Calculated properties

compound	symmetry	method	E_form [eV per atom]
KTl(SeH)2	I4/m, No. 87	DFT (r2SCAN)	-0.5
AlB2-type BaGa2	P6/mmm	DFT (r2SCAN)	-0.6
scheelite-type YAsO4	I4_1/a, No. 88	DFT (r2SCAN)	-2.6
ZnVO2(PO4)	P1, No. 1	DFT (r2SCAN)	-2.3
PbBrCl	P4/nmm, No. 129	r2SCAN+rVV10	-1.2
Th2SiN2	I4/mmm, No. 139	DFT (r2SCAN)	-1.3
NaAuSe	Cmme, No. 67	r2SCAN+rVV10	-0.7
Sm3Ga5TiO14	P3, No. 143	DFT (r2SCAN)	-2.8
Hg2GeSe4	I-42m	r2SCAN+rVV10	-0.3
Al2W2TeO12	Cmm2, No. 35	DFT (r2SCAN)	-2.2
Li4Pt4BeB	P4/m, No. 83	DFT (r2SCAN)	-0.6
PaSc3Cd4	Im-3m	DFT (r2SCAN)	-0.1
Zr3Al4C6	R-3m, No. 166	DFT (r2SCAN)	-0.6
SrSnP	P4/nmm, No. 129	r2SCAN+rVV10	-0.9
MgWP2	P-6m2, No. 187	r2SCAN+rVV10	-0.5
Ra3Pd2PtHg3	P-62m, No. 189	DFT (r2SCAN)	-0.5
Be2PdS3	P-4m2, No. 115	hybrid DFT (HSE06)	-1.0
HfZrS	P-6m2, No. 187	DFT-PBEsol	-1.1
Cu4HfS4	P-43m, No. 215	DFT (r2SCAN)	-0.7
MgAlSb	I4/mmm, No. 139	DFT (LDA)	-0.1
RbGeH3	R3m, No. 160	DFT (r2SCAN)	-0.2
LiAlAs2O7	C2, No. 5	hybrid DFT (HSE06)	-1.9
TiCrH3	P4/nmm	DFT (r2SCAN)	-0.3
YSBr	Pmmn, No. 59	HSE06+D3	-2.3